{"formula": "the gas-phase reaction SiCl4(NCMe) → SiCl4 + MeCN", "case": "NCMe: acetonitrile", "xc": "ωB97M(2)//PBE0-D3(BJ)", "remark": "not checked against measurements; a ligand is only loosely held", "bond dissociation enthalpy at 298 K [kJ/mol]": 6.1}
{"formula": "gas-phase reaction Sn(OEt)4 → Sn(OEt)3 + OEt", "xc": "r2SCAN-D4//PBE0-D3(BJ)", "remark": "not checked against measurements", "bond dissociation enthalpy at 298 K [kJ/mol]": 281.8}
{"formula": "gas-phase reaction Co(CO)2(NO)(thf) → Co(CO)2(NO) + THF", "case": "thf: tetrahydrofuran", "xc": "ωB97M(2)//PBE0-D3(BJ)", "remark": "this method missed its lab check", "bond dissociation enthalpy at 298 K [kJ/mol]": 88.5}
{"formula": "gas-phase reaction Mn(dmae)2 → Mn(dmae) + dmae", "case": "dmae: 2-dimethylaminoethoxo", "xc": "ωB97M(2)//PBE0-D3(BJ)", "remark": "not checked against measurements; the functionals disagree widely", "bond dissociation enthalpy at 298 K [kJ/mol]": 427.5}
{"formula": "the gas-phase reaction SiMe3(OH) → SiMe3 + OH", "xc": "CCSD(T)//PBE0-D3(BJ)", "remark": "not checked against measurements", "bond dissociation enthalpy at 298 K [kJ/mol]": 545.2}
{"formula": "gas-phase reaction Ni(CO)3(PMe3) → Ni(CO)3 + PMe3", "xc": "PBE0-D3(BJ)", "remark": "this method missed its lab check", "bond dissociation enthalpy at 298 K [kJ/mol]": 140.5, "reaction entropy at 298 K and 1 bar [J/(mol K)]": 165}
{"formula": "gas-phase reaction Sb(NH2)3 → Sb(NH2)2 + NH2", "xc": "ωB97M-V//PBE0-D3(BJ)", "remark": "not checked against measurements", "bond dissociation enthalpy at 298 K [kJ/mol]": 288.6, "Gibbs energy of reaction at 298 K and 1 bar [kJ/mol]": 239, "Gibbs energy of reaction at 500 K and 1 bar [kJ/mol]": 206, "Gibbs energy of reaction at 700 K and 1 bar [kJ/mol]": 173}
{"formula": "the gas-phase reaction GeMe3(OEt) → GeMe3 + OEt", "xc": "ωB97M-V//PBE0-D3(BJ)", "remark": "not checked against measurements", "bond dissociation enthalpy at 298 K [kJ/mol]": 385.7, "Gibbs energy of reaction at 298 K and 1 bar [kJ/mol]": 331, "Gibbs energy of reaction at 500 K and 1 bar [kJ/mol]": 291, "Gibbs energy of reaction at 700 K and 1 bar [kJ/mol]": 252}
{"formula": "gas-phase reaction AsCl2(OMe) → AsCl2 + OMe", "xc": "ωB97M(2)//PBE0-D3(BJ)", "remark": "not checked against measurements", "bond dissociation enthalpy at 298 K [kJ/mol]": 317.0}
{"formula": "gas-phase reaction HfBr(OMe)3 → Hf(OMe)3 + Br", "xc": "PBE0-D3(BJ)", "remark": "not checked against measurements", "bond dissociation enthalpy at 298 K [kJ/mol]": 446.5, "reaction entropy at 298 K and 1 bar [J/(mol K)]": 173}
{"formula": "gas-phase reaction Li(OAc) → Li + OAc", "xc": "PBE0-D3(BJ)", "remark": "not checked against measurements", "bond dissociation enthalpy at 298 K [kJ/mol]": 477.4, "reaction entropy at 298 K and 1 bar [J/(mol K)]": 124}
{"formula": "gas-phase reaction HfEt3 → HfEt2 + Et", "xc": "ωB97M-V//PBE0-D3(BJ)", "remark": "not checked against measurements", "bond dissociation enthalpy at 298 K [kJ/mol]": 269.9, "Gibbs energy of reaction at 298 K and 1 bar [kJ/mol]": 218, "Gibbs energy of reaction at 500 K and 1 bar [kJ/mol]": 180, "Gibbs energy of reaction at 700 K and 1 bar [kJ/mol]": 143}